crystal & space group & system & theory & remark & magnetic moment per atom [μ_B/atom] \\
\hline
WNbFe & Imma & - & DFT (LDA) & - & 0.4 \\
PtCo2Pd & P4mm, no. 99 & at the lattice parameters of FeCo2Pd & AM05+SOC & - & 1.0 \\
LiCeS2 & R-3m, no. 166 & - & DFT-PBEsol & - & 0.2 \\
CoPb2I6 & C2/m, no. 12 & - & DFT (LDA) & - & 0.3 \\
H4NiO2Br2 & C2/m, no. 12 & - & HLE16 & - & 0.2 \\
Pb2MnTeO6 & Fm-3m, no. 225 & - & vdW-DF2 & not the ground state & 0.3 \\
In2MnMgF6 & Fm-3m, no. 225 & - & hybrid DFT (HSE06) & - & 0.5 \\
Fe6In5Pb & Immm, no. 71 & - & DFT (r2SCAN) & - & 1.2 \\